First-principles data

Task: estimate the scalar-relativistic PBE0 result for a pair of neutral Ti and I atoms in vacuum (for the lowest-energy unrestricted determinant found) (remark: unlike r2SCAN's).
Answer: net number of unpaired spins (1 Å apart) 1 and net number of unpaired spins (1.3 Å apart) 3

Task: estimate the scalar-relativistic MP2 result for a pair of neutral Ru and Os atoms in vacuum (for the lowest-energy unrestricted determinant found) (remark: less sure, as one determinant describes the pair poorly; unlike r2SCAN's).
Answer: net number of unpaired spins (0.4 Å apart) 4

Task: estimate the scalar-relativistic ωB97M-V result for a pair of neutral Na and Cl atoms in vacuum (for the lowest-energy unrestricted determinant found) (remark: unlike r2SCAN's).
Answer: net number of unpaired spins (0.45 Å apart) 0.00

Q: What does scalar-relativistic Hartree-Fock give for an isolated pair of neutral He atoms (lowest electronic state found, spin-unrestricted) (remark: unlike r2SCAN's)?
A: The net number of unpaired spins (0.35 Å apart) is 2 and the net number of unpaired spins (0.4 Å apart) is 2.

Task: estimate the scalar-relativistic LDA result for a pair of neutral B and Ge atoms in vacuum (for the lowest-energy unrestricted determinant found) (remark: unlike r2SCAN's).
Answer: net number of unpaired spins (1.6 Å apart) 1

Task: estimate the scalar-relativistic PBE0 result for a pair of neutral B and Ta atoms in vacuum (for the lowest-energy unrestricted determinant found) (remark: unlike r2SCAN's).
Answer: net number of unpaired spins (0.25 Å apart) 2, net number of unpaired spins (0.3 Å apart) 2, net number of unpaired spins (0.35 Å apart) 2, net number of unpaired spins (0.7 Å apart) 2, net number of unpaired spins (0.8 Å apart) 2 and net number of unpaired spins (1.3 Å apart) 0.00

Task: estimate the scalar-relativistic CCSD(T) result for a pair of neutral Te and La atoms in vacuum (for the lowest-energy unrestricted determinant found) (remark: less sure, as one determinant describes the pair poorly; unlike r2SCAN's).
Answer: net number of unpaired spins (1.8 Å apart) 1

Q: What does scalar-relativistic r2SCAN give for a pair of neutral Cl and Ge atoms in vacuum (for the lowest-energy unrestricted determinant found)?
A: The net number of unpaired spins (1.1 Å apart) is 1, the net number of unpaired spins (1.2 Å apart) is 1, the net number of unpaired spins (1.3 Å apart) is 1, the net number of unpaired spins (1.4 Å apart) is 1, the net number of unpaired spins (1.5 Å apart) is 1 and the net number of unpaired spins (1.6 Å apart) is 1.

Q: What does scalar-relativistic r2SCAN give for an isolated pair of neutral Te and Tl atoms (lowest electronic state found, spin-unrestricted)?
A: The net number of unpaired spins (1.6 Å apart) is 1, the net number of unpaired spins (1.8 Å apart) is 1, the net number of unpaired spins (2 Å apart) is 1, the net number of unpaired spins (2.2 Å apart) is 1 and the net number of unpaired spins (2.4 Å apart) is 1.

Q: What does scalar-relativistic CCSD(T) give for a pair of neutral Si and Cs atoms in vacuum (for the lowest-energy unrestricted determinant found) (remark: unlike r2SCAN's)?
A: The net number of unpaired spins (1.1 Å apart) is 1 and the net number of unpaired spins (2.4 Å apart) is 1.

Q: What does scalar-relativistic r2SCAN give for a pair of neutral Si and Au atoms in vacuum (for the lowest-energy unrestricted determinant found)?
A: The net number of unpaired spins (1.2 Å apart) is 1, the net number of unpaired spins (1.3 Å apart) is 1, the net number of unpaired spins (1.4 Å apart) is 1, the net number of unpaired spins (1.5 Å apart) is 1, the net number of unpaired spins (1.6 Å apart) is 1 and the net number of unpaired spins (1.8 Å apart) is 1.

Task: estimate the scalar-relativistic r2SCAN result for a pair of neutral He and Ta atoms in vacuum (for the lowest-energy unrestricted determinant found).
Answer: net number of unpaired spins (2.4 Å apart) 3, net number of unpaired spins (2.6 Å apart) 3, net number of unpaired spins (2.8 Å apart) 3, net number of unpaired spins (3 Å apart) 3 and net number of unpaired spins (3.25 Å apart) 3